## CH3 adsorbate on a clean TiN(100) substrate, intact molecule, surface coverage 0.86 nm^-2
rev-vdW-DF2 results
remark: the same calculation in r2SCAN+rVV10 missed its lab check
adsorption energy, negative when adsorption is favourable: -1.83 eV

## gaseous AlCl3(NCMe)⁻, doublet, anion of: (acetonitrile)trichloroaluminium
ωB97X-D3(BJ) results
Hirshfeld atomic charge of Al: 0.40 e
Hirshfeld charge q(Cl) per atom: -0.33 e
Hirshfeld charge on the acetonitrile ligand: -0.41 e
integrated spin density on the Al atom (Hirshfeld partitioning): 0.05
unpaired spin population on each chlorine from Hirshfeld analysis: 0.00
Hirshfeld spin population on the acetonitrile ligand: 0.94